{"formula": "CaHgO₂", "sg": "R-3m, #166", "case": "temperature: 300", "xc": "DFT-HSE06", "HSE06 κ_ph(300 K) along the crystallographic c axis from the Peierls–Boltzmann equation [W/(m·K)]": 18.42}
{"formula": "zinc-blende cadmium selenide", "sg": "F-43m, #216", "case": "temperature: 300", "xc": "DFT-HSE06", "HSE06 κ_ph(300 K) along the crystallographic c axis from the Peierls–Boltzmann equation [W/(m·K)]": 10.19, "experiment": "CdSe (hexagonal, point group 6mm, P63mc): thermal conductivity = 6.9 W/(m K) (single crystal, along c, 293 K)"}
{"formula": "SrMg₅Sb₄", "sg": "P-3m1, #164", "case": "temperature: 300", "xc": "DFT-HSE06", "HSE06 κ_ph(300 K) along the crystallographic c axis from the Peierls–Boltzmann equation [W/(m·K)]": 1.30}
{"formula": "Zn₂Ge₃O₈", "sg": "P4₃32, #212", "case": "temperature: 300", "xc": "DFT-HSE06", "HSE06 κ_ph(300 K) along the crystallographic c axis from the Peierls–Boltzmann equation [W/(m·K)]": 11.87}